Crystal	Case	Functional	Remark	Result
gas-phase reaction CH3N(CH3)CH2CH2NCH2 → CH3N(CH2)CH3 + CH2NCH2	-	a collision-limit estimate on PBE0-D3(BJ) with Lindemann falloff	not checked against measurements	log k upper limit (base 10, k in s⁻¹) at 300 °C and 100 Pa N2 -4.2
amorphous HfO2 with 6.7 OH/nm²	reaction O-H* + MoF6 → O-MoF5* + HF (with that O pulled off the surface), surface cell area 1.19 nm², p = 10 Pa	transition-state theory on r2SCAN+rVV10	not checked against measurements; one patch of a glass that a learned potential made; other bonds change too; with estimated vibrations	k_B T² d ln k_des/dT for the gaseous product at 250 °C 0.69 eV; log10 of the attempt frequency for desorption of the volatile product in s⁻¹ at 250 °C 17.1; 250 °C desorption rate constant of the gaseous product, as log10(k/s⁻¹) 10.4
the reaction Ru(CH2CHCH2)2(cod)(g) + 5/3 chd(g) → Ru(s) + 5/3 cyclo[CH2CH2CH2CH2CHCH](g) + 14/3 CH2CCH2(g)	chd: 1,3-cyclohexadiene, cod: 1,5-cyclooctadiene	ωB97M(2) with measured sublimation enthalpies	the same calculation in ωB97M-V missed its lab check	ΔH_298K for the reaction 5.55 eV
a-In–Ga–Zn–O with cation ratio In:Ga:Zn = 2:3:1	O atom (bonded to 1 In and 2 Ga; 3.65 Å from the defect) at interstitial H (charge -1; as H on metal; nearest metals Ga at 1.8 Å, In at 2.0 Å, Ga at 2.8 Å, Ga at 3.0 Å and Ga at 3.2 Å)	r2SCAN	such values missed their lab check; a learned potential made the glass; usually not the lowest form at this charge	C_Q(¹⁷O) 6.03 MHz; electric-field-gradient (EFG) asymmetry η 0.47
gaseous diethyltellurium (TeEt2)	C atom (bonded to 2 H, C and Te; one of 2 alike), free molecule	PBEsol ΔSCF on r2SCAN+rVV10 geometries	its lab check passed, but lacked some of these elements	C 1s binding energy (referenced to the vacuum level, calibrated to one measured line) 290.59 eV; C 1s CLS relative to C coordinated to 4 H in an isolated CH4 molecule -0.25 eV
reaction Al(N(CH3)2)(EtCp)* → Al(N(CH3)2)* + (EtCp)* on Al-terminated RuAl(100)	-	harmonic transition-state theory on r2SCAN+rVV10//rev-vdW-DF2	the same calculation in rev-vdW-DF2 missed its lab check on barriers	200 °C forward rate constant, log10(k/s⁻¹) 5.1; 300 °C forward rate constant, log10(k/s⁻¹) 6.4; 400 °C forward rate constant, log10(k/s⁻¹) 7.3; 300 °C reverse rate constant per site at unit coverages, log10(k/s⁻¹) 9.4
N adatom on freestanding monolayer 1T-SnS2	-	HSE06	the same atoms are lower as another defect; such values missed their lab check	(+1/0) level relative to the valence band maximum 0.97 eV; (+1/0) level's depth below the conduction band minimum 1.55 eV; Fermi-level position of the +1/0 charge-state transition, with the vacuum level as zero -6.47 eV; (0/-1) level relative to the valence band maximum 2.07 eV; (0/-1) level's depth below the conduction band minimum 0.46 eV; Fermi-level position of the 0/-1 charge-state transition, with the vacuum level as zero -5.38 eV
elementary step AlClI2* + * → AlClI* + I* on Al3Ta(110) with Al termination	-	RPBE//rev-vdW-DF2	this method puts whole depositions too far uphill	energy change of the surface reaction, each species adsorbed on its own 0.20 eV